O vacancy with added S near the amorphous SiO2/amorphous InGaZnO4 interface, in the amorphous InGaZnO4, 1.3 Å away from interface 1 | HSE06 (remark: one site in one model; a metastable level; includes a wider rearrangement of the stack; this method missed its lab check) | +3/+2 CTL referenced to the VBM of amorphous InGaZnO4: 1.20 eV | +1/0 CTL referenced to the VBM of amorphous InGaZnO4: 1.06 eV
an O vacancy with added H near the interface of amorphous Al2O3 on amorphous InGaZnO4, 0.4 Å into the amorphous Al2O3 from interface 2 | HSE06 (remark: one site in one model; a metastable level; the passivant doesn't stay bonded at the defect; includes a wider rearrangement of the stack; this method missed its lab check) | +2/+1 CTL referenced to the VBM of amorphous InGaZnO4: 2.18 eV